DFT results

HfOF2 in amorphous form, reaction Hf(C2H5)* + 3 F* → Hf vacancy + HfF3(C2H5)(g) at a top Hf atom (originally bonded to 6 F), A = 1.39 nm² per surface cell
functional: RPBE//r2SCAN+rVV10
remark: not checked against measurements; a state may be metastable; one site of one small amorphous model
E_des(etch product): 0.54 eV

fluorinated bixbyite In2O3(111), with 3.4 F per nm², reaction In(dmae)* + 2 F* → In vacancy + InF2(dmae)(g) (dmae = 2-dimethylaminoethoxide) at a top In atom (originally bonded to 3 O and 3 F), 1.78 nm² cell
functional: rev-vdW-DF2//r2SCAN+rVV10
remark: not checked against measurements
E_des(etch product): 5.36 eV

fluorine-terminated m-ZrO2(-111) with a F surface density of 18.0 nm⁻², reaction Zr(N2H4)2* + 4 F* → Zr vacancy + ZrF4(N2H4)2(g) at a top Zr atom (originally bonded to 6 F; already out on the surface, 6.4 Å from its lattice site), 1.33 nm² cell of a rebuilt version of the surface
functional: r2SCAN+rVV10
remark: not checked against measurements; includes a rearrangement of the surface; the surface has many rebuilt forms, and lower ones may exist; the surface is metastable, as it has a lower form
E_des(etch product): 3.85 eV

fluorinated rutile SnO2(110), with 9.3 F per nm², reaction SnI* + 3 F* → Sn vacancy + SnF3I(g) at a top Sn atom (originally bonded to 5 O and 1 F), 1.29 nm² cell
functional: HSE06-D3(BJ)//r2SCAN+rVV10
remark: not checked against measurements; sensitive to the slab's thickness
E_des(etch product): 5.59 eV

CrF3(01-12) slab at its fivefold-coordinated site, reaction Cr(hfac)* + 2 F* → Cr vacancy + CrF2(hfac)(g) at a top Cr atom (originally bonded to 5 F), A = 1.27 nm² per surface cell
functional: HSE06-D3(BJ)//r2SCAN+rVV10
remark: not checked against measurements; includes a rearrangement of the surface
E_des(etch product): 6.60 eV

LaF3(0001), reaction La(tfac)3* → La vacancy + La(tfac)3(g) (tfac = trifluoroacetylacetonate) at a top La atom (originally bonded to 9 F), 1.33 nm² cell
functional: RPBE//r2SCAN+rVV10
remark: not checked against measurements; a state may be metastable
E_des(etch product): -1.07 eV

HfF4 surface with (-111) orientation, reaction HfCl* + 3 F* → Hf vacancy + HfF3Cl(g) at a top Hf atom (originally bonded to 6 F), A = 1.78 nm² per surface cell
functional: RPBE//r2SCAN+rVV10
remark: not checked against measurements
E_des(etch product): 1.07 eV

β-ZrF4(100) carrying one extra ZrF4 formula unit, reaction ZrBr2* + 2 F* → ZrF2Br2(g) at the added Zr atom (originally bonded to 6 F), A = 1.54 nm² per surface cell
functional: r2SCAN+rVV10
remark: not checked against measurements
E_des(etch product): 1.89 eV

ZrF4 in amorphous form, reaction Zr(NMe2)4* → Zr vacancy + Zr(NMe2)4(g) at a top Zr atom (originally bonded to 6 F), A = 1.39 nm² per surface cell
functional: HSE06-D3(BJ)//r2SCAN+rVV10
remark: not checked against measurements; a state may be metastable; one site of one small amorphous model
E_des(etch product): 2.44 eV

InF3(01-12), reaction In(CF3COO)* + 2 F* → In vacancy + InF2(CF3COO)(g) at a top In atom (originally bonded to 6 F), 1.17 nm² cell
functional: RPBE//r2SCAN+rVV10
remark: not checked against measurements
E_des(etch product): 3.27 eV

defective α-AlF3(01-12) surface with one AlF3 added as an ad-unit, reaction Al(CF3COO)3* → Al(CF3COO)3(g) at the added Al atom (originally bonded to 5 F), A = 1.92 nm² per surface cell
functional: HSE06-D3(BJ)//r2SCAN+rVV10
remark: not checked against measurements; a state may be metastable
E_des(etch product): 3.89 eV

amorphous SiO2 bearing 1.4 free OH groups per nm², reaction Si(SCH3)4* + 4 H* (on O) → Si vacancy holding 4 H + Si(SCH3)4(g) at a top Si atom (originally bonded to 4 O), A = 1.45 nm² per surface cell
functional: r2SCAN+rVV10
remark: not checked against measurements; a state may be metastable; another Si also takes a fifth neighbour, which the equation doesn't show; one patch of a glass that a learned potential made; the site is in a strained three-membered ring; the surface is metastable, as it has a lower form
E_des(etch product): 1.24 eV